At the DFT (r2SCAN) level, Bi substituting for Se in a sheet of WSSe (8.33% Bi) shows a geometric thickness (center to center of the outermost atoms) of 3.722 Å, a mean distance between the dopant and its 3 nearest neighbours of 2.871 Å and a ΔA_atom/A_atom of 0.127 %.
At the HSEsol level, a sheet of W2Se3S shows a calculated largest energy gap near the Fermi level of 2.279 eV and a calculated electronic gap between occupied and empty levels of 2.279 eV.
At the hybrid DFT (HSE06) level, the (11-20) surface plane of ordered MgS0.5Te0.5 (space group P3m1) (10.7 Å film) shows an ionization energy of 6.2 eV.
At the DFT (PBEsol) level, FeCo4ZnO8 (iron cobalt zinc oxide) (space group R3m) shows a D(E) averaged from about 0.4 eV below to about 0.4 eV above EF of 0.434 states/eV per atom, a degree of spin polarisation around EF of -78.77 %, a max. atomic spin moment ms of 2.246 Bohr magnetons and a mixing energy relative to Fe5ZnO8 and Co5ZnO8 in the F-43m structure of 10.23 meV atom⁻¹.
At the DFT (PBEsol) level, the (11-20) surface plane of CdHgSeTe (space group R3m) (6.7 Å film) shows an average nearest-neighbor distance of 2.645 Å, a slab thickness between the outermost nuclei of 4.988 Å and a minimum distance between any two atoms of 2.579 Å.
According to PET-OMat-S (machine-learned potential), AlB3P4 (space group P-43m) has a mixing energy relative to AlP and BP in the F-43m structure of 255.5 meV atom⁻¹.
According to DFT (PBE), LiFeAs (lithium iron arsenide) (space group P4/nmm) has a D(E) averaged from about 0.4 eV below to about 0.4 eV above EF of 0.623 states/eV per atom and a max. atomic spin moment ms of 0.376 Bohr magnetons.
At the PET-MAD-S 1.6 (machine-learned potential) level, Ba4CdSnAs4 (space group Cm) shows a G_VRH of 18.46 GPa, a Hill Young's modulus EH of 46.95 GPa, a Γ-point frequency of the computational cell's topmost phonon branch of 189.9 cm⁻¹, a polycrystalline Poisson's ratio ν (Hill average) of 0.272, a longitudinal wave velocity of the polycrystalline aggregate of 3.312 km s⁻¹ and a transverse elastic wave velocity in the polycrystal of 1.854 km s⁻¹.
At the rev-vdW-DF2 level, a sheet of TiCrCl6 (space group C2) (1 layer) shows an average nearest-neighbor distance of 2.369 Å, a geometric thickness (center to center of the outermost atoms) of 2.721 Å and a lattice parameter a of 6.098 Å.
At the DFT (r2SCAN) level, the (11-20) surface plane of ordered Ga0.2Al0.8Sb (space group R3m) (8.7 Å film) shows an electron affinity χ of 4.1 eV.
At the DFT (r2SCAN) level, the (100) surface plane of HfO2 (hafnium oxide) (space group P4_2/nmc) (5.4 Å film) shows a surface energy per unit area of 2.0 J/m2.
At the DFT (r2SCAN) level, Na4BrF3 (space group Pm-3m) shows a formation energy from the elements of -2.5 eV per atom.
According to DFT (PBEsol), the (111) surface plane of Pd-Ru compound PdRu3 (space group Pm-3m) (17.5 Å film) has a surface energy per unit area of 2.4 J/m2.
At the DFT (PBEsol) level, TlInHfZrO6 (space group Cm) shows a direction-averaged hole mass mh (harmonic mean) of 1.797 m0 and a mixing energy relative to TlInZr2O6 and TlInHf2O6 in the Amm2 structure of -0.176 meV atom⁻¹.
According to DFT (PBE), TaMoCN (space group P3m1) has a cell volume per atom of 11 Å³/atom.
According to PET-OMat-S (machine-learned potential), La2AlFeO6 (space group P4/mmm) has a mixing energy relative to LaAlO3 and LaFeO3 in the Pm-3m structure of -12.42 meV atom⁻¹.